Computed values

| Crystal | Symmetry | System | Method | Remark | Result |
|---|---|---|---|---|---|
| CoCrP2 (cobalt chromium phosphide) | Pmc21, orthorhombic | (110) slab, 8.2 Å slab | r2SCAN+rVV10 | - | surface energy 1.74 J/m² |
| YCoSi (yttrium cobalt silicide) | P4/nmm, tetragonal | (100) slab, 3.9 Å slab | hybrid DFT (HSE06) | doubtful: it includes the strain energy of another functional's geometry | surface energy 1.89 J/m² |
| intermetallic MnCoZn2 | I4/mmm, tetragonal | - | DFT (r2SCAN) | - | cell volume per atom 12.8 Å³ per atom |
| rock-salt uranium monoantimonide (001) | - | 15.2 Å slab | DFT (LDA) | - | surface energy 0.97 J/m² |